Crystal; Symmetry; Theory; Result
YWB3; P2_1/m; r2SCAN; "DOS(EF) (with SOC) 0.21 per eV per atom; binding energy per atom relative to free atoms (SOC included) 6.65 eV/atom"
PuGa2; P6/mmm; r2SCAN; DOS(EF) (with SOC) 0.79 per eV per atom
LuIrSi; Pnma; r2SCAN; "DOS(EF) (with SOC) 0.29 per eV per atom; binding energy per atom relative to free atoms (SOC included) 6.26 eV/atom"
cubic Laves phase PuAl2; -; r2SCAN; DOS(EF) (with SOC) 1.01 per eV per atom
Mg2Pt3Si5; Cmc2_1; r2SCAN; "DOS(EF) (with SOC) 0.23 per eV per atom; binding energy per atom relative to free atoms (SOC included) 4.72 eV/atom"
Cu3Au4Zn2; C2/m; r2SCAN; DOS(EF) (with SOC) 0.25 per eV per atom
Sc2ZrPt9; P4/mmm; r2SCAN; "DOS(EF) (with SOC) 0.61 per eV per atom; binding energy per atom relative to free atoms (SOC included) 6.09 eV/atom"
Au2ZnGa2; P6_3/mmc; r2SCAN; DOS(EF) (with SOC) 0.32 per eV per atom